| Crystal | Space group | System | Theory | Result |
|---|---|---|---|---|
| rhombohedral MgGePAs | R3m | (11-20) surface, 8.0 Å thick | PBEsol | ⟨d_NN⟩ 2.387 angstrom; z_max − z_min of the slab's atomic positions 7.327 angstrom; shortest interatomic distance 2.316 angstrom |
| MoAsF | R3m | sheet, 1 layer | PET-MAD-S 1.6+D3(BJ) (machine-learned potential) | energy of cleavage 0.52 J/m^2 |